Simulation summary

1. orthorhombic YCuSnSe<sub>2</sub>S in Cmcm: r2SCAN ΔH<sub>f</sub> -1.11 eV atom⁻¹
2. orthorhombic Ba<sub>8</sub>Sr in Cmcm: r2SCAN ΔH<sub>f</sub> -0.07 eV atom⁻¹
3. tetragonal F7Li2Mg2Rb in I4/mmm, No. 139: r2SCAN ΔH<sub>f</sub> -3.48 eV atom⁻¹
4. TiCrB4 in Immm: r2SCAN ΔH<sub>f</sub> -0.71 eV atom⁻¹
5. CuGaRhS4 in P4122: r2SCAN ΔH<sub>f</sub> -0.59 eV atom⁻¹
6. cubic Rb<sub>6</sub>OSI<sub>2</sub> in Fm-3m: r²SCAN+rVV10 ΔH<sub>f</sub> -1.35 eV atom⁻¹
7. tetragonal MnZn<sub>2</sub>Ga in I4/mmm: r2SCAN ΔH<sub>f</sub> -0.09 eV atom⁻¹
8. monoclinic Na<sub>3</sub>Cu<sub>2</sub>IrO<sub>6</sub> in C2/m: r2SCAN ΔH<sub>f</sub> -1.20 eV atom⁻¹
9. orthorhombic CaBi<sub>2</sub> in Cmcm: r²SCAN+rVV10 ΔH<sub>f</sub> -0.64 eV atom⁻¹
10. AgBeAsO4 in I-4: r2SCAN ΔH<sub>f</sub> -1.60 eV atom⁻¹
11. orthorhombic Mg<sub>3</sub>CuSi<sub>2</sub> in Pnma: r2SCAN ΔH<sub>f</sub> -0.09 eV atom⁻¹
12. trigonal Cs<sub>2</sub>CaMnBr<sub>6</sub> in P-3m1: r²SCAN+U+rVV10 ΔH<sub>f</sub> -1.93 eV atom⁻¹
13. orthorhombic ScMgGa<sub>4</sub> in Immm: r2SCAN ΔH<sub>f</sub> -0.37 eV atom⁻¹
14. rhombohedral Sc<sub>3</sub>Cu<sub>2</sub>Ga<sub>7</sub> in R-3m: r2SCAN ΔH<sub>f</sub> -0.45 eV atom⁻¹
15. V2O3F in Amm2: r²SCAN+U ΔH<sub>f</sub> -2.67 eV atom⁻¹
16. Rb3Ce2HgS6 in C2/m: r²SCAN+rVV10 ΔH<sub>f</sub> -1.62 eV atom⁻¹
17. HfFe4Ge2 in P42/mnm: r2SCAN ΔH<sub>f</sub> -0.18 eV atom⁻¹
18. tetragonal NbSiP in I4/mmm: r2SCAN ΔH<sub>f</sub> -0.63 eV atom⁻¹
19. orthorhombic Au<sub>2</sub>O(TeO<sub>3</sub>)<sub>2</sub> in Pba2: r²SCAN+rVV10 ΔH<sub>f</sub> -0.65 eV atom⁻¹
20. Sc4CoRu2Sn in R-3m: r2SCAN ΔH<sub>f</sub> -0.54 eV atom⁻¹
21. CsAgMnCl4 in P21/m: r²SCAN+U+rVV10 ΔH<sub>f</sub> -1.51 eV atom⁻¹
22. orthorhombic ScCoSn in Cmcm: r2SCAN ΔH<sub>f</sub> -0.42 eV atom⁻¹
23. KBaCuBr4 in P21/m: r²SCAN+rVV10 ΔH<sub>f</sub> -1.73 eV atom⁻¹
24. orthorhombic InSn<sub>2</sub>S<sub>4</sub> in Cmmm: r2SCAN ΔH<sub>f</sub> -0.53 eV atom⁻¹
25. orthorhombic Tl<sub>2</sub>MnCrS<sub>4</sub> in Fddd: r²SCAN+rVV10 ΔH<sub>f</sub> -0.68 eV atom⁻¹
26. monoclinic Cs<sub>2</sub>Sc<sub>2</sub>ZrSe<sub>6</sub> in C2/m: r²SCAN+rVV10 ΔH<sub>f</sub> -1.82 eV atom⁻¹
27. triclinic I6RbTiTl2 in P1, No. 1: r²SCAN+U+rVV10 ΔH<sub>f</sub> -0.95 eV atom⁻¹
28. tetragonal HfNbSi in P4/nmm: r2SCAN ΔH<sub>f</sub> -0.74 eV atom⁻¹
29. trigonal CdTaSbO<sub>6</sub> in P-31c: r2SCAN ΔH<sub>f</sub> -2.09 eV atom⁻¹
30. triclinic Li<sub>3</sub>Al<sub>3</sub>(PO<sub>4</sub>)<sub>3</sub>(OH)<sub>2</sub>F in P1: r2SCAN ΔH<sub>f</sub> -2.68 eV atom⁻¹
31. rhombohedral Na<sub>3</sub>MnCr<sub>3</sub>Se<sub>8</sub> in R-3m: r2SCAN ΔH<sub>f</sub> -1.02 eV atom⁻¹
32. orthorhombic VAt<sub>2</sub>Cl in Cmcm: r²SCAN+rVV10 ΔH<sub>f</sub> -0.85 eV atom⁻¹